Simulation summary

Compound & Symmetry & Method & Calculated band gap [eV] \\
\hline
Cu$_{2}$InBSe$_{4}$ & No. 82 & DD-r2SCANH with spin-orbit coupling & 1.58 \\
ordered CdTe$_{0.25}$Se$_{0.75}$ & No. 121 & DFT-HSE06 & 1.42 \\
Ba3Al3N5 & P-1 & DFT-HSE06 & 2.79 \\
HfGe2O6 & C2/c & DFT-HSE06 & 6.00 \\
Sr$_{2}$MnSn$_{2}$O$_{8}$ & No. 12 & DFT-HSE06 & 4.27 \\
Ba$_{2}$CuZn & No. 194 & vdW-DF-cx & 0.00 \\
ordered Sr$_{0.25}$Ca$_{0.75}$O & No. 12 & DFT-HSE06 & 5.13 \\
Ti$_{3}$TaN$_{2}$ & No. 63 & DFT-HSE06 & 0.00 \\